Simulation summary

- olivine dimagnesium silicate, +1.5% uniaxial strain along [100]: r2SCAN hole conductivity effective mass (directional harmonic mean) 2.214 m₀, strain energy 1.131 meV atom⁻¹, uniaxial stress σ (positive in tension) 2.638 GPa
- Ga₂PBr (P-6m2, No. 187): rev-vdW-DF2 hole conductivity effective mass (directional harmonic mean) 0.838 m₀
- ordered Sn₀.₂₅Si₀.₇₅O₂ (Pmmm, No. 47): PBEsol hole conductivity effective mass (directional harmonic mean) 1.357 m₀
- GaInO₃ (R-3, No. 148), +2.4% biaxial strain in the (0001) plane: WC hole conductivity effective mass (directional harmonic mean) 2.283 m₀
- CrO (P42/mmc): SCAN (remark: doubtful) hole conductivity effective mass (directional harmonic mean) 1.339 m₀
- PbCaO2 (Pmma): r2SCAN hole conductivity effective mass (directional harmonic mean) 0.393 m₀
- ordered In₀.₅Ga₀.₅S₀.₅Te₀.₅ (Pmn2₁, No. 31), -1.5% uniaxial strain along [100]: RPBE hole conductivity effective mass (directional harmonic mean) 0.378 m₀
- thortveitite-type indium pyrosilicate, at 6 GPa: PBEsol (remark: doubtful) hole conductivity effective mass (directional harmonic mean) 1.944 m₀
- Y2Cl3 (C2/m), +3.6% biaxial strain in the (001) plane, other dimensions held: AM05 (remark: doubtful) hole conductivity effective mass (directional harmonic mean) 2.910 m₀
- Mo4S5SeTe2 (Cm): rev-vdW-DF2 (remark: doubtful) hole conductivity effective mass (directional harmonic mean) 1.378 m₀
- HfGeO4 (P-4m2), on the lattice of HfSnO4: PBEsol (remark: doubtful) hole conductivity effective mass (directional harmonic mean) 1.620 m₀
- SnZrSr₂O₆ (P4/m, No. 83): PW91 hole conductivity effective mass (directional harmonic mean) 1.176 m₀
- dipotassium tritelluride (Pnma, No. 62), +1.2% shear strain between [010] and [001]: BLYP hole conductivity effective mass (directional harmonic mean) 1.332 m₀
- WSnO₅ (Pm, No. 6): PBEsol (remark: doubtful: the gap is so narrow that the bands may be inverted) hole conductivity effective mass (directional harmonic mean) 2.118 m₀
- ordered PbZr₀.₅Ti₀.₅O₃ (Pmm2, No. 25): PBE (remark: doubtful) hole conductivity effective mass (directional harmonic mean) 0.578 m₀
- Al₅Ga₂BN₈ (P3m1, No. 156): PBE hole conductivity effective mass (directional harmonic mean) 0.727 m₀
- InAlO3 (R3), +2.25% biaxial strain in the (0001) plane: PBE (remark: doubtful) hole conductivity effective mass (directional harmonic mean) 2.903 m₀
- B2Al3P2As3 (Imm2): PBEsol hole conductivity effective mass (directional harmonic mean) 0.269 m₀, isotropic shear modulus μ (Hill approximation) 56.37 GPa, polycrystalline Young's modulus (Hill) 141.6 GPa, ν (Hill average) 0.256, empirical-model Hv 8.512 GPa
- HfSiC₂ (R3m, No. 160), +1.5% uniaxial strain along [1-100], other dimensions held: PBE hole conductivity effective mass (directional harmonic mean) 1.088 m₀, strain energy 2.505 meV atom⁻¹, uniaxial stress σ (positive in tension) 4.080 GPa
- ordered PbCdS₁.₇₅Se₀.₂₅ (Cm, No. 8): LDA hole conductivity effective mass (directional harmonic mean) 0.470 m₀
- BaCaOS (Cmcm): r2SCAN (remark: doubtful) hole conductivity effective mass (directional harmonic mean) 0.926 m₀
- PbBe4SSe4 (Imm2): PBEsol hole conductivity effective mass (directional harmonic mean) 0.414 m₀
- ordered In₀.₅Ga₀.₅S₀.₅Se₀.₅, 2D sheet, -0.5% biaxial strain in its plane: PBEsol hole conductivity effective mass (directional harmonic mean) 0.272 m₀, strain energy 0.521 meV atom⁻¹, mean in-plane stress (σxx + σyy)/2 (negative in compression) -0.429 N/m
- AlGaInAs₃ (Imm2, No. 44): PBE (remark: doubtful: the gap is so narrow that the bands may be inverted) hole conductivity effective mass (directional harmonic mean) 0.050 m₀